DFT results

We ran BEEF-vdW on a (11-20) slab of InZnSc (#186) (6.7 Å thin film) (remark: doubtful: it includes the strain energy of another functional's geometry) and found that its surface energy σ is 1.1 J/m^2. When a neutral Sb self-interstitial (Sb_i) in Al5InAs5Sb (#6) (24-atom supercell, referenced to the pure elements) is calculated with PET-OMat-S+D3(BJ) (machine-learned potential), the E_f is 3.0 eV. We ran rMS-RPBEl on a substitutional Ge impurity at the Al site (Ge_Al) (10-fold site) in δ-Al3FeSi2 (#60) (1 out of 12) and found that its ΔE_sub is 0.5 eV. When the (110) surface of TiMoAl4 (Imma) (8.2 Å film) is calculated with PBEsol, the surface energy σ is 2.0 J/m^2. When rock-salt hafnium monocarbide is calculated with WC, the DOS within ~0.4 eV of EF is 0.147 states/eV per atom. We ran PBEsol on CuAgHf (#123) and found that its bulk modulus B is 143 GPa. We ran PBEsol on a (001) slab of CrHfP (#62) (3.7 Å thin film) and found that its mean NN distance is 2.440 angstrom, its distance between the top and bottom atomic planes of the slab is 2.359 angstrom and its shortest interatomic distance is 2.339 angstrom. We ran HSEsol on a neutral vacancy on the Ca sublattice (V_Ca) (site 2 of 3) in Y3Ca5S8 (#166) (calculated in a cell of 32 atoms) and found that its DOS within ~0.4 eV of EF is 0.215 states/eV per atom. When a (10-11) slab of Al6AuLa2Ge4 (#166) (7.3 Å thin film) is calculated with GAM, the workfunction is 3.4 eV. When a (10-10) slab of PdCrAs (#189) (11.2 Å thin film) is calculated with r²SCAN, the workfunction is 4.7 eV. When a (001) film of PaCl4 (about 8 Å thick, with F for the outermost Cl) is calculated with PBEsol (remark: doubtful), the workfunction is 4.9 eV. We ran PBEsol on Au2CsAs (#63) and found that its volume is 32 Å³/atom. When Sn substituting for P in Cs3BP2 (C2/c) (1 in 8) is calculated with r²SCAN, the cell parameter a is 10.10 angstrom, the b lattice parameter is 9.786 angstrom, the unit-cell parameter c is 10.07 angstrom, the average distance from the dopant atom to the nearest neighboring atom is 2.162 angstrom and the per-atom volume change ΔV/V0 is 4.145 %. When Sb12Se2Te21 (#1) (distant dopant pair) is calculated with rVV10, the shortest Se–Se distance is 5.896 angstrom. We ran HSE03 on InAl (#51) (remark: doubtful: it includes the strain energy of another functional's geometry) and found that its ΔE_mix vs. P63/mmc Al and P63/mmc In is 167.3 meV/atom. When a neutral vacancy on the Ag sublattice (V_Ag) (site 1 of 4) in AlAg2 (#8) (calculated in a cell of 36 atoms) is calculated with LDA, the DOS within ~0.4 eV of EF is 0.281 states/eV per atom. We ran HISS on a (11-20) slab of Au4Rb3Cs (#166) (11.5 Å thin film) and found that its ionization energy is 3.6 eV. We ran LDA on a substitutional Bi impurity at the Ge site (Bi_Ge) in Rh7Sc4Ge6 (#229) (16.7% Bi doping) and found that its DOS within ~0.4 eV of EF is 0.420 states/eV per atom. When a neutral Ba vacancy (18-fold site) in Ba3Au9Sn2 (C2/m) (28-atom cell, from the pure elements) is calculated with PBEsol, the E_f is 3.8 eV. We ran r²SCAN on a neutral Sn-on-Ti antisite in a sheet of ZrTiSnS6 (36-atom cell) (remark: doubtful) and found that its ionization energy is 6.9 eV. When Al2In3P3Sb2 (#160) is calculated with PET-OMat-S+D3(BJ) (machine-learned potential), the c44 is 23.15 GPa, the Poisson's ratio (Voigt–Reuss–Hill average) is 0.302, the Vickers hardness (empirical model) is 3.998 GPa, the longitudinal acoustic velocity (polycrystalline average) is 4.521 km s⁻¹, the polycrystalline shear wave velocity is 2.409 km s⁻¹ and the elastic Debye temperature θD is 267.9 K. When a substitutional Ag impurity at the Pt site (Ag_Pt) (10-fold site) in Al2Pt8Si (#2) (1 out of 24) is calculated with PBEsol, the ΔE_sub is 0.4 eV. When CoMg3Ca4S8 (#42) is calculated with r²SCAN (remark: doubtful), the electron effective mass m* is 6.54 m_0. We ran WC on the (100) surface of GeS2 (Fdd2) (11.9 Å film) (remark: doubtful: the cells may differ in a second way, such as a distortion that only some of them made, so their differences needn't come from the stated change) and found that its ionization energy is 5.9 eV.